When the reaction AlH3(N(CH3)3)* → AlH2(N(CH3)3)* + H* on Al-terminated γ-TiAl(110) precovered with 8.8 CH3 per nm² (simulation cell of 1.37 nm² in the surface plane) is calculated with optB88-vdW//rev-vdW-DF2 (remark: the same calculation in rev-vdW-DF2 missed its lab check on clean surfaces' barriers; the surface itself rearranges; the layer rearranges into a lower form than its reference; it may split as it lands; counts from the reactant's rearranged layer; the search may have missed a lower arrangement of the layer; may include a further rebuilding of the surface; the layer is metastable), the ETS − EIS, with the adsorbed reactant as initial state is 0.80 eV.
We ran rev-vdW-DF2 on the formation of SiH2I* and H* from adsorbed SiH3I on (010)-oriented ScSi with Sc/Si surface termination (Miller indices for c < a < b) (remark: this method missed its lab check; a pose with a barely broken bond is lower; the path may rise further; the barrier may be far too high, as the path may not begin at the reactant's lowest pose; it probably has a faster way to split; only an estimate, as no saddle converged) and found that its ETS − EIS, with the adsorbed reactant as initial state is 1.19 eV.